DFT results

At the vdW-DF-cx level, In4NSb3 (space group Pmm2) shows a volume of 29.5 Å³ per atom. At the MACE-MPA-0 (machine-learned potential) level, tetragonal Mg$_2$SeTe (space group I-42d) (-2.4% biaxial strain in the (001) plane) shows an energy relative to the unstrained cell of 4.884 meV/atom and a mean in-plane stress, positive in tension of -1.104 GPa. At the B3LYP level, chalcopyrite zinc tin diphosphide (space group I-42d) (-1% biaxial strain in the (001) plane) shows a theoretical smallest direct gap of 1.984 eV. When unstrained ZnSnP2 (I-42d) is measured, the band gap is 1.66 eV. At the DD-RSH-CAM level, trigonal BiCaPO$_6$ (space group P312) shows a theoretical smallest direct gap of 4.644 eV. At the r2SCAN+D3(BJ)-ATM level, pyrochlore Sc2Si2O7 (space group Fd-3m) (-1% biaxial strain in the (111) plane) shows a lowest optical phonon at the zone centre (negative if imaginary) of 21.96 cm⁻¹, a mean electronic relative permittivity of 4.097, a long-wavelength refractive index (mean over directions) of 2.024 and a birefringence (extraordinary less ordinary index) of 0.002. Experimentally, unstrained Sc2Si2O7 (C2/m) has a refractive index of 1.785 (at 589 nm, middle principal value). According to PBEsol, orthorhombic In$_4$IrCoSr$_2$ (space group Amm2) has a density of states within about 0.4 eV of the Fermi level of 0.716 states/eV per atom, a shear modulus (Hill average) of 28.97 GPa, a Young's modulus (Hill average) of 74.49 GPa, a highest zone-centre vibration of the computed cell of 174.8 cm⁻¹, an energy of mixing from SrIrIn2 and SrCoIn2 in the Cmcm structure of 4.788 meV/atom and a Poisson's ratio (Hill average) of 0.286. According to r2SCAN+SOC, YbHgSn (space group P63mc) (-2% biaxial strain in the (0001) plane) has a volume of 24.9 Å³ per atom. According to PET-OMat-S (machine-learned potential), tetragonal CdCa$_5$ (space group P4/mmm) has a highest zone-centre vibration of the computed cell of 162.4 cm⁻¹.